* La2SbTe3 in P4/nmm: r2SCAN lattice parameter a 4.489 Å, lattice constant c 19.04 Å, density 6.772 g cm⁻³, ⟨d_NN⟩ 3.256 Å, closest atom–atom distance 3.174 Å
* cubic Y2O3: PBEsol lattice parameter a 10.54 Å; vs experiment: a = 10.604 Å (cubic, X-ray diffraction)